DFT results

reaction Mo((CH3)3CN)2(N(CH3)2)2* + H* → Mo((CH3)3CN)2(N(CH3)2)* + HN(CH3)2* on Si-terminated Mo3Si(110); harmonic transition-state theory on r²SCAN+rVV10//rev-vdW-DF2 (remark: the same calculation in rev-vdW-DF2 missed its lab check on barriers; a lower path, on which other bonds change too, may exist); log10 of the forward rate constant in s⁻¹ (200 °C, per site at unit coverages): 1.8; log10 of the forward rate constant in s⁻¹ (300 °C, per site at unit coverages): 4.1; log10 of the forward rate constant in s⁻¹ (400 °C, per site at unit coverages): 5.6; log10 of the backward rate constant in s⁻¹ (300 °C, per site at unit coverages): -5.8
dissociation of (COF)2 into CFCFO and O in the gas phase, parent molecule: oxalyl fluoride; r²SCAN-D4//ωB97X-D3(BJ) (remark: not checked against measurements; a ground state's spin is unsure); bond dissociation energy at 0 K: 7.86 eV